Simulation summary

At the HSE06 level, ZnMgNaBO3Br2 (R3, rhombohedral) shows a computed E_g (direct) of 5.366 eV.

According to HISS, Rb2P2SO5 (Imm2) (on the lattice of Cs2P2SO5) has a computed electronic band gap of 6.12 eV.

According to r2SCAN, Cu3Sc2InO6 (C2/m) (remark: doubtful: two programs disagree under PBEsol) has a hole effective mass (harmonic mean over directions) of 2.588 m₀.

According to r2SCAN, Ni3Sn (I4/mmm) has a mean density of states in a window of roughly ±0.2 eV centred on E_F of 0.614 states/eV per atom and an average Fermi velocity of 4.133 10⁵ m/s.

At the WC level, TaNb3V4Al4 (Pmm2) (+1% biaxial strain in the (001) plane) shows a mean density of states in a window of roughly ±0.4 eV centred on E_F of 0.909 states/eV per atom.

According to MACE-MPA-0 (machine-learned potential), HfCuP (P-6m2) has an atomic volume of 14.9 Å³ per atom.

According to LDA, In2Ga2PAs3 (R3m) has an atomic volume of 24.2 Å³ per atom.

At the TM level, ZnSr3N2O (P4/mmm, tetragonal) shows a heat of formation of -1.22 eV/atom.

According to PBEsol, Ti6BAs2 (P-62m, hexagonal) has a K_0 of 161 GPa.

At the HSE06 level, InZr2S (R3m, rhombohedral) shows a mean density of states in a window of roughly ±0.2 eV centred on E_F of 0.421 states/eV per atom and an average Fermi velocity of 4.890 10⁵ m/s.

According to r²SCAN+SOC, Zn4CuPdLa2 (Amm2, orthorhombic) has an atomic volume of 19.5 Å³ per atom.

At the PET-OMat-S (machine-learned potential) level, NbZrN2 (Pmma, orthorhombic) shows a heat of formation of -1.39 eV/atom.